- MoPt2-type VNi₂: DFT (PBE) (remark: doubtful: it includes the strain energy of another functional's geometry) ΔE_f -0.23 eV per atom
- Sn₂Ge₂SSe₃ (space group Pm, #6), free-standing 2D crystal, thickness 1 layer: PW91 (remark: doubtful: it includes the strain energy of another functional's geometry) ΔE_f -0.32 eV per atom
- fcc lanthanum trihydride: PET-OMAD-S (machine-learned potential) ΔE_f -0.15 eV per atom
- InAlSb₂ (space group Pmn2₁, #31): MS2 (remark: doubtful: it includes the strain energy of another functional's geometry) ΔE_f -0.15 eV per atom
- TiVP₂S₆ (space group C2, #5), free-standing 2D crystal, thickness 1 layer: PBE+D3(BJ) (remark: doubtful) ΔE_f -0.65 eV per atom
- Rb2SnI6 (space group Fm-3m): DFT (PBEsol) ΔE_f -1.08 eV per atom
- tetragonal SiS2 (space group I-42d): PBE+D3 (remark: doubtful: it includes the strain energy of another functional's geometry) ΔE_f -0.74 eV per atom [observed: SiS2 (Ibam): formation enthalpy -0.8658 eV/atom (298 K)]
- wurtzite MgSe (space group P63mc): PBEsol+D3 (remark: doubtful: it includes the strain energy of another functional's geometry) ΔE_f -1.22 eV per atom [observed: MgSe (NaCl type (B1), Fm-3m): formation enthalpy -272 kJ/mol (298 K)]
- YSc2AlN4 (space group Pmmm): DFT (r2SCAN) (remark: doubtful: it includes the strain energy of another functional's geometry) ΔE_f -1.82 eV per atom
- NiAgIn₃ (space group P3m1, #156): DFT (LDA) (remark: doubtful: it includes the strain energy of another functional's geometry) ΔE_f -0.04 eV per atom
- RuCuAl₂ (space group Cmme, #67): DFT (r2SCAN) (remark: doubtful: it includes the strain energy of another functional's geometry) ΔE_f -0.54 eV per atom
- AgGaBr₄ (space group Cmcm, #63): PBE+D3(BJ) ΔE_f -0.82 eV per atom